{"formula": "Sn3Hf3N8", "sg": "Imm2", "xc": "PBEsol", "hole mass (harmonic mean over directions) [m_e]": 0.615}
{"formula": "rhombohedral Zr2Ti4NbN7", "sg": "R-3m", "case": "+0.5% (0001) biaxial strain", "xc": "PBE", "volume [Å³/atom]": 10.6}
{"formula": "monoclinic CoPd", "sg": "C2/m", "case": "-1% (100) biaxial strain", "xc": "PET-OMat-S (machine-learned potential)", "volume [Å³/atom]": 13.2}
{"formula": "monoclinic NiMn3Te4", "sg": "C2/m", "xc": "optB88-vdW", "density of states at the Fermi level [states/eV per atom]": 0.441, "spin polarisation near the Fermi level [%]": 50.86, "largest spin moment on one atom [μB]": 3.856}
{"formula": "trigonal SnGe2SeTe2", "sg": "P3m1", "case": "[0001]–[1-100] shear strain: +3.6%", "xc": "HSE06@PBE", "theoretical band gap [eV]": 0.38}
{"formula": "orthorhombic Co3PdB2", "sg": "Fmm2", "case": "in the ferromagnetic phase", "xc": "PBE", "net moment [μB/atom]": 0.49}
{"formula": "tetragonal CaAl2ZrO6", "sg": "P4/mmm", "xc": "HSE06@PBE", "theoretical smallest direct gap [eV]": 4.446}
{"formula": "cubic ordered Al0.25Ga0.75P", "sg": "P-43m", "case": "+2.4% (001) biaxial strain", "xc": "HSE06@PBE", "theoretical band gap [eV]": 1.89}